Calculated properties

According to PBEsol on r2SCAN geometries, the Al primary knock-on atom (PKA) in aluminium nitride (space group P6_3mc) (wurtzite (B4), 4-fold coordinated by N, 192-atom box at 0 K, initial momentum tilted about 3° from [000-1] and 69° from the bond vector toward a neighbor, with the N atom 3.1 Å ahead lying 0.2 Å off the recoil axis, one simulation with 106 eV transferred to the struck atom) (remark: not checked against measurements) has an excess potential energy ΔE_pot over the pristine lattice at the trajectory's highest-energy snapshot of 66.74 eV.

According to HSE06 on r2SCAN geometries, a recoiling Sb atom in Sb2Te3 (tetradymite structure, bonded to 6 Te, 140-atom cell at 0 K, at r2SCAN+rVV10's lattice, kicked along [-1 0.39 0.61 0.14], 19° from pointing at a bonded neighbour, on a line that passes 1.0 Å from the Te atom 2.8 Å ahead, one trajectory after a recoil of 20.6 eV) (remark: not checked against measurements) has an excess potential energy ΔE_pot over the pristine lattice at the trajectory's highest-energy snapshot of 13.76 eV.

At the HSE06 on r2SCAN geometries level, the Hf primary knock-on atom (PKA) in hafnium dioxide (baddeleyite, monoclinic angle β = 99°, a < b < c, 7 O nearest neighbours, 192-atom box at 0 K, PKA kicked along [0.39 -0.19 -1], 57° off the direction to a bonded neighbour, path passing 1.2 Å from the O atom 3.5 Å in front, single trajectory with a 42.8 eV PKA) (remark: not checked against measurements; may be off, as a trajectory didn't conserve energy well) shows an excess potential energy ΔE_pot over the pristine lattice at the trajectory's highest-energy snapshot of 30.28 eV.

At the PBEsol on r2SCAN geometries level, the N primary knock-on atom (PKA) in gallium(III) nitride (space group P6_3mc) (one trajectory in a 192-atom wurtzite supercell at 0 K, primary knock-on atom bound to 4 Ga and given 15.7 eV of kinetic energy, impulse approx. 3° from [11-20] and 38° from aiming at a bonded neighbour, launch line offset 0.2 Å from the N atom 3.2 Å ahead) (remark: not checked against measurements) shows an excess potential energy ΔE_pot over the pristine lattice at the trajectory's highest-energy snapshot of 12.20 eV.

At the r2SCAN molecular dynamics level, the S primary knock-on atom (PKA) in tungsten disulphide (2H polytype, coordinated by 3 W, 150-atom supercell, T = 0 K, r2SCAN+rVV10 lattice parameters, recoil direction about 3° from [000-1] and 128° from the direction to a bonded neighbor, impact parameter 0.2 Å with the W atom 4.7 Å ahead, single trajectory at a recoil energy of 9.09 eV) shows a potential energy relative to the perfect crystal at 42.52 fs of 8.16 eV, a potential energy relative to the perfect crystal at 58.44 fs of 8.32 eV, a potential energy relative to the perfect crystal at 90.29 fs of 7.42 eV, a potential energy relative to the perfect crystal at 132.76 fs of 8.32 eV, a potential energy relative to the perfect crystal at 196.1 fs of 8.13 eV and a potential energy relative to the perfect crystal at 296.95 fs of 7.40 eV.

At the r²SCAN level, the P primary knock-on atom (PKA) in gallium(III) phosphide (space group F-43m) (primary knock-on atom with 4 bonds to Ga, given 15.7 eV of kinetic energy roughly 3° from [110], 33° from head-on with a bonded neighbor, aimed 0.2 Å wide of the P atom 3.9 Å ahead, one 144-atom simulation at 0 K) (remark: not checked against measurements) shows an excess potential energy ΔE_pot over the pristine lattice at the trajectory's highest-energy snapshot of 13.25 eV.

According to r²SCAN, the P primary knock-on atom (PKA) in indium(III) phosphide (space group F-43m) (primary knock-on atom with 4 bonds to In, given 17.2 eV of kinetic energy roughly 3° from [110], 33° from head-on with a bonded neighbor, aimed 0.2 Å wide of the P atom 4.2 Å ahead, one 144-atom simulation at 0 K) (remark: not checked against measurements) has an excess potential energy ΔE_pot over the pristine lattice at the trajectory's highest-energy snapshot of 13.06 eV.

At the HSE06 on r2SCAN geometries level, the N primary knock-on atom (PKA) in disilicon dinitride oxide (sinoite-type, c < b < a setting, 3-coordinated by Si, 200-atom cell, T = 0 K, PKA direction ~3° from [010], 26° from the closest bond direction, passing 0.6 Å from the N atom 2.8 Å ahead, one run, E_PKA = 27.1 eV) (remark: not checked against measurements) shows an excess potential energy ΔE_pot over the pristine lattice at the trajectory's highest-energy snapshot of 20.97 eV.

At the r2SCAN molecular dynamics level, the C primary knock-on atom (PKA) in carborundum (space group P6_3mc) (4H, one of the inequivalent sites, 4 bonds to Si, 192-atom cell, T = 0 K, recoil ~3° off [0001], 68° off the vector to a bonded neighbor, impact parameter b = 0.2 Å for Si lying 3.1 Å ahead, E_PKA = 97.2 eV, single run) shows a potential energy relative to the perfect crystal at 23.91 fs of 46.34 eV, a potential energy relative to the perfect crystal at 35.94 fs of 56.31 eV, a potential energy relative to the perfect crystal at 55.07 fs of 74.59 eV, a potential energy relative to the perfect crystal at 81.55 fs of 67.18 eV, a potential energy relative to the perfect crystal at 120.92 fs of 51.14 eV and a potential energy relative to the perfect crystal at 180.2 fs of 47.91 eV.

At the PBEsol on r2SCAN geometries level, the O primary knock-on atom (PKA) in indium gallium zinc oxide (layered, Ga/Zn-ordered structure, axes b < a < c, bonded to 3 In and 1 Zn, 182-atom cell at 0 K, kicked about 3° off [001], 60° from pointing at a bonded neighbour, on a line that passes 1.7 Å from the Zn atom 4.1 Å ahead, one trajectory after a recoil of 14.3 eV) (remark: not checked against measurements; may be off, as a trajectory didn't conserve energy well) shows an excess potential energy ΔE_pot over the pristine lattice at the trajectory's highest-energy snapshot of 10.45 eV.

At the RPBE on r2SCAN geometries level, the Se primary knock-on atom (PKA) in tungsten(IV) selenide (2H polytype, bonded to 3 W, 150-atom supercell at 0 K, r2SCAN+rVV10 lattice, recoil along [0.8 -1 0.2 -0.14], 60° off a bond direction, passing 1.5 Å from the Se atom 3.0 Å ahead, single trajectory at 15.7 eV recoil) (remark: not checked against measurements; may be off, as a trajectory didn't conserve energy well) shows an excess potential energy ΔE_pot over the pristine lattice at the trajectory's highest-energy snapshot of 11.73 eV.

According to RPBE on r2SCAN geometries, the Ga primary knock-on atom (PKA) in ordered In0.5Ga0.5As (single 24.8 eV PKA trajectory in CuAu-ordered zinc blende, 144-atom cell, T = 0 K, struck atom bonded to 4 As, kick [0.32 -1 -0.62] at 23° from the nearest bond, line passing 1.0 Å from the As atom 2.3 Å ahead) (remark: not checked against measurements) has an excess potential energy ΔE_pot over the pristine lattice at the trajectory's highest-energy snapshot of 18.46 eV.

At the r2SCAN molecular dynamics level, the Al primary knock-on atom (PKA) in aluminium arsenide (space group F-43m) (individual trajectory, 144-atom cell, T = 0 K, struck atom bound to 4 As atoms and given 24.8 eV of kinetic energy, directed about 3° from [111] and 3° from the direction of a bonding partner, As atom 2.5 Å forward along the recoil axis at a lateral offset of 0.1 Å) shows a potential energy relative to the perfect crystal at 409.22 fs of 16.19 eV and a potential energy relative to the perfect crystal at 608.88 fs of 15.67 eV.

At the r2SCAN molecular dynamics level, a recoiling Si atom in SiO2 (α-quartz structure, bonded to 4 O, 180-atom cell at 0 K, kicked about 3° off [11-20], 56° from pointing at a bonded neighbour, on a line that passes 0.3 Å from the Si atom 4.9 Å ahead, one trajectory after a recoil of 35.7 eV) shows a potential energy relative to the perfect crystal at 3.59 fs of 4.52 eV, a potential energy relative to the perfect crystal at 5.06 fs of 6.54 eV, a potential energy relative to the perfect crystal at 7.37 fs of 8.33 eV, a potential energy relative to the perfect crystal at 11.52 fs of 11.73 eV, a potential energy relative to the perfect crystal at 16.96 fs of 16.84 eV and a potential energy relative to the perfect crystal at 24.45 fs of 20.93 eV.

According to r²SCAN, a recoiling B atom in BN (hexagonal BN structure, bonded to 3 N, 192-atom cell at 0 K, at r2SCAN+rVV10's lattice, kicked along [1 -0.49 -0.51 -0.02], 31° from pointing at a bonded neighbour, on a line that passes 0.1 Å from the B atom 2.5 Å ahead, one trajectory after a recoil of 67.5 eV) (remark: not checked against measurements) has an excess potential energy ΔE_pot over the pristine lattice at the trajectory's highest-energy snapshot of 49.46 eV.

According to r2SCAN molecular dynamics, the Al primary knock-on atom (PKA) in aluminium antimonide (space group F-43m) (E_recoil = 15.7 eV, single run, T = 0 K, N = 144 atoms, CN = 4 (Sb), PKA direction [1 1 0.17], 28° off the PKA→Sb bond vector, impact parameter b = 0.5 Å to Al 4.3 Å ahead) has a potential energy relative to the perfect crystal at 404.86 fs of 9.40 eV, a potential energy relative to the perfect crystal at 609.39 fs of 9.69 eV, a potential energy relative to the perfect crystal at 914.48 fs of 7.45 eV and a potential energy relative to the perfect crystal at 1365.79 fs of 6.93 eV.